DFT results

## S_O substitutional defect near the interface of amorphous HfO2 on 1L MoS2, within a-HfO2, 0.9 Å beyond interface 2, first shell of 3 Hf
TASK results
remark: one site in one model; shallow levels aren't counted; a nearby site is lower; a lower state of another sort isn't counted; includes a wider rearrangement of the stack; a more oxidized form may be more stable
stable charge with the Fermi level at the VBM of monolayer MoS2: 6 e
stable charge with the Fermi level at the CBM of monolayer MoS2: 0.00 e